Calculated properties

RuIr (R-3m, no. 166), Pt on the Ru site, site fraction 1/16 / PET-OMAD-S (machine-learned potential) / ΔE_sub -0.03 eV
SnGe (P3m1), Sb substituting for Ge (site 1 of 3), 1 in 12 / MACE-MPA-0 (machine-learned potential) / ΔE_sub 0.12 eV
TaWS2Se2 (P-6m2, no. 187), P on the S site, site fraction 1/8 / PET-OMAD-S (machine-learned potential) (remark: doubtful: it includes the strain energy of another functional's geometry) / ΔE_sub 1.28 eV
MgMn (Pm-3m, no. 221), Zn on the Mn site, site fraction 1/16 / r²SCAN / ΔE_sub -0.05 eV
CsRbO6Cl2 (R3m, no. 160), Se on the Cl site (site 2 of 2), site fraction 1/6 / GGA-PBE / ΔE_sub -1.47 eV
W2Mo2S5Se3 (Cm), In substituting for Mo (next to 5 S and 1 Se), 1 in 4 / PBE+D3(BJ) / ΔE_sub 5.11 eV
NaMnO2 (P2/c, no. 13), Zn on the Mn site, site fraction 1/8 / RPBE (remark: doubtful: it includes the strain energy of another functional's geometry) / ΔE_sub 1.77 eV
HfZrO4 (P-4m2, no. 115), Y on the Hf site, site fraction 1/4 / MACE-MPA-0 (machine-learned potential) / ΔE_sub 1.81 eV
GaAl3As3Bi (R3m, no. 160), Sn on the Ga site, site fraction 1/4 / PET-OMAD-S (machine-learned potential) / ΔE_sub 0.79 eV
MoSeTe (P-6m2, no. 187), vanadium on the Mo site (next to 6 Se), site fraction 1/8 / rev-vdW-DF2 / ΔE_sub -0.14 eV
WSSe (P-6m2, no. 187), Te on the Se site (site 2 of 2), site fraction 1/16 / DFT-LDA (remark: doubtful: it includes the strain energy of another functional's geometry) / ΔE_sub 0.97 eV
Mg2ZnO3 (P-3m1, no. 164), Cu on the Zn site, site fraction 1/6 / PET-OMat-S (machine-learned potential) / ΔE_sub 2.13 eV
Si2CGe (P3m1, no. 156), Ga on the Si site (4-fold site), site fraction 1/18 / PET-MAD-S 1.6 (machine-learned potential) / ΔE_sub 0.12 eV
Mo2SSe2Te (P3m1, no. 156), Bi on the Te site, +1.6% biaxial strain in the (0001) plane, 1/4 doping / DFT-LDA / ΔE_sub 1.28 eV
MnP-type NiSi, Al on the Si site, site fraction 1/16 / PET-OMat-S (machine-learned potential) / ΔE_sub -0.13 eV
beta-HgS, Br on the S site, site fraction 1/16 / PET-MAD-S 1.6 (machine-learned potential) / ΔE_sub -0.70 eV
OsRu3B8 (Amm2), Fe substituting for Ru (site 2 of 2), 1 in 9 / DFT-LDA / ΔE_sub -0.03 eV
WReO6 (P4/mmm, no. 123), vanadium on the W site, site fraction 1/4 / PET-MAD-S 1.6 (machine-learned potential) / ΔE_sub 0.67 eV
MgCdSSe (P3m1), Sb substituting for Mg, 1 in 9 / r²SCAN (remark: doubtful: it includes the strain energy of another functional's geometry) / ΔE_sub 4.76 eV
BiSbBr6 (R3), Si substituting for Bi, 1 in 4 / PET-OMat-S+D3(BJ) (machine-learned potential) / ΔE_sub 1.26 eV
TaSnSe4 (P-3m1, no. 164), Sb on the Ta site, site fraction 1/4 / PET-OMat-S (machine-learned potential) (remark: doubtful: it includes the strain energy of another functional's geometry) / ΔE_sub 1.22 eV
Nb3Sb (P42/mmc, no. 131), vanadium on the Nb site (site 1 of 2), -2.4% biaxial strain in the (001) plane, 1/24 doping / MACE-MPA-0 (machine-learned potential) / ΔE_sub 0.03 eV
TiCrB4 (P6/mmm), Hf substituting for Ti, 1 in 4 / SCAN (remark: doubtful: it includes the strain energy of another functional's geometry) / ΔE_sub 0.42 eV
B2 ScAl (Pm-3m, no. 221), Zr on the Sc site, site fraction 1/16 / r²SCAN / ΔE_sub 0.28 eV
GeSi4 (Cm, no. 8), Bi on the Ge site (site 2 of 2), site fraction 1/6 / GGA-PBE / ΔE_sub 1.49 eV
GaAlSbBi (R3m), Ge substituting for Sb, 1 in 7 / MACE-MPA-0+D3(BJ) (machine-learned potential) / ΔE_sub 0.56 eV
Pt2PdNiSi4 (Pm), Cu substituting for Ni, 1 in 4 / MACE-MPA-0 (machine-learned potential) / ΔE_sub 1.23 eV
InGaAlN3 (P3m1, no. 156), Cd on the In site (site 1 of 2), site fraction 1/6 / SevenNet-0 (machine-learned potential) / ΔE_sub 1.61 eV
BaPtSi3 (I4mm, no. 107), Ca on the Ba site, site fraction 1/5 / DFT-LDA (remark: doubtful: it includes the strain energy of another functional's geometry) / ΔE_sub 0.01 eV
Ba2TiRuO6 (Fm-3m, no. 225), Ta on the Ti site, site fraction 1/4 / GGA-PBEsol / ΔE_sub -0.06 eV
delafossite CuAlO2 (R-3m), Cd substituting for Al, 1 in 7 / GGA-PBEsol / ΔE_sub 6.40 eV
Zn6S2Se3Te (P3m1, no. 156), Sb on the Se site (site 1 of 3), site fraction 1/9 / PBEsol+D3(BJ) (remark: doubtful: it includes the strain energy of another functional's geometry) / ΔE_sub 2.39 eV